Calculated properties

We ran PBE0-1/3+SOC on In2GaNSb2 (P3m1) and found that its volume per atom is 25.5 Å3/atom.
We ran GGA-PBEsol on BaIr (P63/mmc) (remark: doubtful) and found that its bulk resistivity at room temperature is 9.3 micro-ohm cm.
We ran r2SCAN+D3(BJ)-ATM on CaGaAlSe2S2 (No. 4) (under biaxial strain of +1.6% in the (010) plane) and found that its volume per atom is 24.8 Å3/atom.
When Cs2CaGeCl6 (No. 225) is calculated with GGA-PBEsol, the E_f is -1.85 eV atom⁻¹.
We ran mBEEF on Ba2ZrPbO6 (No. 87) (remark: doubtful) and found that its hole effective mass (harmonic mean over directions) is 2.564 m0.
When La2CoCuC (No. 123) is calculated with SevenNet-0 (machine-learned potential), the lowest optical phonon frequency at Γ (imaginary shown as negative) is 36.99 cm-1.
We ran PET-OMAD-S (machine-learned potential) on cobalt distannide (CoSn2) (No. 225) and found that its Poisson's ratio (Hill) is 0.298, its polycrystalline longitudinal elastic wave velocity vl is 4.365 km s⁻¹, its aggregate shear-wave velocity VS is 2.341 km s⁻¹ and its Debye temperature (elastic) is 292.1 K.
When KCl2F (No. 123) is calculated with LDA, the me* is 0.45 m0.
When Ga2S2Se (I41md) is calculated with GGA-PBEsol, the mean phonon thermal conductivity κph at a temperature of 300 K is 2.861 W/mK, the κL (⊥ c, 300 K) is 2.921 W/mK, the c-axis lattice thermal conductivity at 300 K is 2.739 W/mK and the average lattice thermal conductivity of the isotopically pure crystal at 300 K is 2.892 W/mK.
We ran r²SCAN on Pb2CdS3 (P-3m1) and found that its E_f is -0.69 eV atom⁻¹.
We ran vdW-DF-cx on Ga4SnBi2Se (No. 121) and found that its volume per atom is 29.4 Å3/atom.
When Sc2AuIn (P4/mmm) (at 0.5 GPa) is calculated with BLYP (remark: doubtful), the mean Fermi velocity ⟨vF⟩ is 3.137 10⁵ m/s.
When GeSe2 (P63mc) (-4.5% biaxial strain in the (0001) plane) is calculated with optPBE-vdW, the N(E) within ~0.2 eV of EF is 0.376 states/eV per atom, the strain-induced change in total energy is 44.61 meV per atom and the average in-plane normal stress (+ tensile, − compressive) is -6.901 GPa.
We ran GGA-PBEsol on Zr3Co4Zn (R-3m) and found that its volume per atom is 14.5 Å3/atom.
We ran LDA (VWN) on Ti3AlN2 MAX phase (at the lattice parameters of Ti3GaN2) and found that its N(E) within ~0.4 eV of EF is 0.455 states/eV per atom.
We ran r2SCAN+D3(BJ)-ATM on AuInPd2 (No. 99) and found that its N(E) within ~0.2 eV of EF is 0.327 states/eV per atom.